First-principles data

r2SCAN meta-GGA run on RbKAuAs in Ama2, #40, Zn_Au defect, 1/8 substitution (remark: doubtful) finished: substitution energy = 1.17 eV
r2SCAN meta-GGA run on CaInAlF6 in P312, Cu substituting for Ca, 1 in 6 finished: substitution energy = 7.07 eV
r2SCAN meta-GGA run on Cu2CdSnTe4 in I-42m, Pt substituting for Cd, 1 in 4 finished: substitution energy = 1.20 eV
r2SCAN meta-GGA run on PdCoNiRhO6 in R3, #146 finished: highest spin magnetic moment among all atomic sites = 1.570 μB, mixing energy relative to PdCo2RhO6 and PdNi2RhO6 in the R3 structure = -20.52 meV per atom
WC run on α-BaZrP2O8 in C2/m, #12, N_O defect (site 3 of 3), 1/24 substitution finished: net spin magnetization integrated over the cell = 1 μB, highest spin magnetic moment among all atomic sites = 0.776 μB
DFT-LDA run on tungsten trioxide in P-421m, #113, Ge_W defect, 1/8 substitution (remark: doubtful: the moment doesn't fit the electron count, so bands are partly filled on this k-mesh) finished: net spin magnetization integrated over the cell = 1.848 μB, highest spin magnetic moment among all atomic sites = 0.816 μB
r2SCAN meta-GGA run on Hf2ZrN2 in R3m finished: ΔH_f = -1.53 eV/atom
r2SCAN meta-GGA run on Heusler FeCo2Ge in Fm-3m, #225, Cr_Fe defect, 1/8 substitution finished: lattice parameter a = 5.700 Å, average of the 8 shortest interatomic distances from the doping site = 2.512 Å, relative change in volume per atom = -0.211 %
HSE06 hybrid DFT run on Hf2Zr3NbN6 in P4mm, C substituting for N (next to 1 Hf and 5 Zr), 16.7% C finished: density of electronic states g(E) within roughly 0.4 eV on either side of the Fermi level = 0.224 states/eV per atom
r2SCAN meta-GGA run on Cs3BP2 in C2/c, Se substituting for P, 1 in 8 finished: substitution energy = 0.28 eV
r2SCAN meta-GGA run on NbCo9Al2 in P4/mmm, #123, V_Co (q = 0) defect (site 3 of 4), 48-atom supercell finished: density of electronic states g(E) within roughly 0.4 eV on either side of the Fermi level = 0.795 states/eV per atom, spin polarization near E_F = -66.68 %, net spin magnetization integrated over the cell = 40.34 μB, highest spin magnetic moment among all atomic sites = 1.776 μB
DFT (PBEsol) run on PdPt7Te12 in Pm finished: cell volume per atom = 23.4 Å^3/atom